1. CsCuF6Sr (space group Imma, orthorhombic): HSE06 hybrid DFT calculated band gap 3.60 eV
2. ordered NbW1.5Mo1.5 (space group Immm, orthorhombic): r2SCAN meta-GGA states at the Fermi level per eV per atom of its element (Nb 4d) 0.31, states at the Fermi level per eV per atom of its element (W 5d) 0.34, states at the Fermi level per eV per atom of its element (Mo 4d) 0.35
3. CO3S3Sc8 (space group R-3m, rhombohedral): r2SCAN meta-GGA nearest neighbours (Sc–O) 2.25 Å, nearest neighbours (Sc–C) 2.27 Å, nearest neighbours (Sc–S) 2.54 Å
4. NiOSSn (space group P-1, triclinic): r2SCAN meta-GGA volume 16.8 Å³ per atom